DFT results

Crystal, Space group, Case, Method, Remark, Result
Ga0.3125Al0.6875As/In0.1875Al0.8125As0.1875P0.8125 heterojunction (substrate: GaAs(001)), -, -, HSE06+SOC, -, electron barrier from Ga0.3125Al0.6875As into In0.1875Al0.8125As0.1875P0.8125 -0.322 eV
BaAu2Zn, Pnma, -, r2SCAN meta-GGA, -, absolute value of eQV_zz/h at the gold nucleus 345 MHz; maximum gold nuclear quadrupole resonance (NQR) frequency 194 MHz
CaCoO(AsO4), P2_12_12_1, -, r2SCAN+U shifted to the HSE06 gap, -, "direct-transition absorption onset at α = 1 × 10⁴ cm⁻¹ 3.14 eV; computed energy difference ΔE (absorption onset minus band gap) 0.01 eV; direct-transition absorption onset at α = 10 × 10⁴ cm⁻¹ 3.20 eV; direct contribution to the absorption coefficient at 589 nm 0.00 per μm; ideal solar cell efficiency η (thickness L = 0.5 μm, direct absorption) 3.0 %"
IrTe2/1L-TiS3, -, -, r2SCAN+rVV10, -, ideal work of separation (unrelaxed) 0.363 J m-2; E_vac(with sheet) − E_vac(without sheet) 0.051 eV
Co4Ni2Ir3, C2/m, -, r2SCAN+SOC, -, magnetocrystalline anisotropy K 2.14 MJ/m³; magnetocrystalline anisotropy energy 0.24 meV per magnetic atom; anisotropy field 4.8 T; magnetic hardness parameter κ 1.47; BH_max limit 249 kJ/m³
TiVCr, I4mm, -, r2SCAN+SOC, -, magnetocrystalline anisotropy K -0.080 MJ/m³; magnetocrystalline anisotropy energy -0.011 meV per magnetic atom
Ni3CoF8, C222, -, r2SCAN+U, -, Θ_CW -35 K; magnon bandwidth 35 meV
WSb2O6, P-1, O interstitial (O_i), r2SCAN with HSE06 band edges, further charges may be stable, zero-phonon transition energy for electron capture by the q = +2 defect 1.73 eV; structural relaxation energy after a defect of charge +2 captures an electron 0.92 eV; avg. phonon energy (e⁻ capture at q = +2) 54 meV; lower bound on the Huang–Rhys factor S for electron capture in charge state +2 16.9; classical nonradiative multiphonon (NMP) barrier for electron capture in charge state +2 0.18 eV; peak emission energy E_em for electron capture at charge +2 (if radiative) 0.82 eV
Cr2C, Pbcn, -, r2SCAN+SOC, -, m_orb(Cr) for M ∥ c -0.009 μ_B; m_L(Cr) with spins along the a direction -0.009 μ_B
Sr5Ge2Bi, I4/mcm, -, r2SCAN meta-GGA, -, E_hull 0.0 meV per atom; cohesive energy of the solid 3.21 eV per atom; mass per unit volume 4.79 g/cc; ΔE_f with SOC -0.825 eV per atom
fergusonite YNbO4, C2/c, W incorporated on the Nb sublattice (W_Nb), r2SCAN with HSE06 band edges, -, zero-phonon line for hole capture in charge state 0 4.09 eV
Ga2AsP(100) [zincblende (110)]/Pb2ZrTiO6(110) [perovskite (100)], -, -, r2SCAN+rVV10 with HSE06 band edges, this method missed its lab check, electron barrier from Pb2ZrTiO6 into Ga2AsP 0.50 eV